Calculated properties

[r2SCAN+rVV10] a-Si₂N₂O, reaction Si-O + CH3OH → Si-OCH3 + H-O of one molecule with one Si-O bond, at the TS for a typical Si–O bond with length 1.64 Å and Si–O–Si angle 114°, attacked Si having 1 O and 3 N neighbors, leaving O having 2 Si (remark: a learned potential made the glass; the attacked bond doesn't fully break; a higher saddle may lie on the way): Bader charge of the attacked Si = 3.11 e, Bader charge of the leaving O = -1.54 e, Bader charge of the molecule's O = -1.33 e, Bader charge of the transferred H = 0.66 e